Simulation summary

Calculations on Mg5ZrAg4 (space group P4/mmm) with r2SCAN meta-GGA (remark: metallic, and in good metals electrons carry most of the heat) yield a B/G of 1.96, a speed of sound (longitudinal) of 4.57 km/s, a transverse wave speed cT of 2.52 km/s, an average acoustic velocity of 2.81 km/s, a Debye characteristic temperature of 314 K and a lower limit of lattice thermal conductivity of 0.75 W/mK.
Calculations on Al2MgNiRh4 (space group P4/mmm) with r2SCAN meta-GGA yield a Drude plasma energy ħΩ_p of 4.21 eV, an rms Fermi velocity ⟨v_F²⟩^(1/2) of 5.90 ×10⁵ m/s, a ρλ of 20.3 ×10⁻¹⁶ Ω m², a lowest plasma frequency ωp of 4.00 eV, a Drude plasma energy (maximum over directions) of 4.32 eV and a ρλ product along the best axis of 19.3 ×10⁻¹⁶ Ω m².